DFT results

Formula; System; Method; Remark; Result
α-quartz silicon dioxide; nearest-neighbor H_i–Mg_Si pair, charge -1, C1 symmetry, local vibrational mode: the highest of 3, mainly a stretch of O-H; HSE06 at r²SCAN's lattice; -; harmonic wavenumber for a supercell of 72 lattice sites with single-k-point sampling 3680 cm^-1
dimerized Si(100) slab (2×1 reconstruction, one terminal H per dimer atom); band of the bend of SiH bonded to three Si (2 modes per cell) at the reacting site after the step Si-H* + HfI4 → Si-HfI3* + HI, lateral cell size 1.2 nm²; r²SCAN+rVV10; the product may have lower forms; "intensity-weighted band center in the harmonic approximation 611 cm^-1; harmonic frequency of the deuterated isotopologue (D replacing H) 453 cm^-1"